At the PBE level, cubic BH4Rb (001) (F-43m, No. 216) (13.9 Å thick film) shows an ionization potential of 6.55 eV.
According to PBE, AlSSeTl (11-20) (R3m, No. 160) (3.7 Å thick film) has an ionization potential of 5.78 eV.